Calculations on neutral antisite Mn on the vanadium sublattice in Mn3Cr2V (P4/mmm) (24 atoms/cell) with SCAN (remark: doubtful) yield a spin polarisation in the vicinity of the Fermi level of 56.20 % and a maximum site-projected spin moment of 2.925 μB.

Calculations on V7Ba8O22 (R-3m) with GGA-PBEsol yield a spin polarisation in the vicinity of the Fermi level of 37.38 % and a maximum site-projected spin moment of 1.383 μB.

With r²SCAN, we obtain for Fe2Mn5Cr (I4/mmm) (remark: doubtful) a spin polarisation in the vicinity of the Fermi level of -34.64 % and a maximum site-projected spin moment of 3.528 μB.

With LDA, we obtain for Au3RhMn4Sb4 (P-43m) (remark: doubtful) a spin polarisation in the vicinity of the Fermi level of -12.84 %.